First-principles data

- amorphous In-Ga-Zn oxide (In:Ga:Zn = 1:1:2), O atom (bonded to 2 In and 2 Zn; to 2 In and 1 Zn without the defect; 2.41 Å from the defect) at interstitial H (charge -1; as H on metal; nearest metals Ga at 1.7 Å, Zn at 2.2 Å, In at 2.2 Å, Zn at 2.8 Å and In at 3.1 Å): r2SCAN (remark: such values missed their lab check; a learned potential made the glass; usually not the lowest form at this charge) ¹⁷O C_Q 3.60 MHz, η (EFG) 0.14
- amorphous multicomponent oxide with In, Ga and Zn cations in a mole ratio of 3:1:1, O atom (bonded to 3 In and 1 Ga at 2.00 to 2.32 Å), defect-free, quenched sample 6: HSE06 on r²SCAN geometries (remark: such values missed their lab check; a learned potential made the glass) ¹⁷O C_Q 2.46 MHz